IrNi₄Ti (F4̄3m) by DFT (r2SCAN) -> L* (CIELAB colour) 84, CIELAB a* (+ red, − green) 1, yellowness (b*) 0.00, C* 1
Mg2InGa (Fm-3m) by DFT (r2SCAN) -> L* (CIELAB colour) 83, CIELAB a* (+ red, − green) 23, yellowness (b*) -14, C* 27
Zr4SiN2 (Cmcm) by DFT (r2SCAN) -> L* (CIELAB colour) 76, CIELAB a* (+ red, − green) 1, yellowness (b*) 8, C* 8
Zn₃NiLa₄ (P4/mmm) by DFT (r2SCAN) -> L* (CIELAB colour) 82, CIELAB a* (+ red, − green) -5, yellowness (b*) 2, C* 5
UGeSe (I4/mmm) by DFT (r2SCAN) -> L* (CIELAB colour) 68, CIELAB a* (+ red, − green) 4, yellowness (b*) 6, C* 7
Ag4ZnIn (C2/m) by DFT (r2SCAN) -> L* (CIELAB colour) 86, CIELAB a* (+ red, − green) 6, yellowness (b*) 2, C* 7
CuYSi (P6̄m2) by DFT (r2SCAN) -> L* (CIELAB colour) 77, CIELAB a* (+ red, − green) 3, yellowness (b*) 38, C* 38
AgIn3Sn2Se8 (R3m) by r²SCAN+rVV10 -> L* (CIELAB colour) 60, CIELAB a* (+ red, − green) -2, yellowness (b*) -2, C* 3